DFT results

Ca<sub>7</sub>Mg<sub>5</sub>Te<sub>4</sub>O<sub>24</sub> (P2, no. 3) was studied in r2SCAN, where its high-frequency dielectric constant equals 3.43, its frequency of the lowest-lying optic mode at the zone centre equals 40 cm⁻¹, its highest Γ-point phonon frequency including LO–TO splitting equals 805 cm⁻¹ and its average frequency ω<sub>avg</sub> of the polar lattice vibrations equals 91 cm⁻¹.

Cs8Hf4AsF21 (P3m1) was studied in r2SCAN, where its high-frequency dielectric constant equals 2.69, its lowest optic-mode frequency ω<sub>opt</sub>,min equals 26 cm⁻¹, its highest Γ-point phonon frequency including LO–TO splitting equals 579 cm⁻¹, its maximum refractive index n over all polarization directions equals 1.78 and its largest principal value of Z*(Hf) equals 9.95 e.

RaPb<sub>2</sub>F<sub>6</sub> (Immm, no. 71) was studied in r2SCAN, where its high-frequency dielectric constant equals 2.87.

Within r2SCAN, K<sub>2</sub>MgF<sub>4</sub> (I4/mmm, no. 139) is found to have a high-frequency dielectric constant of 1.97.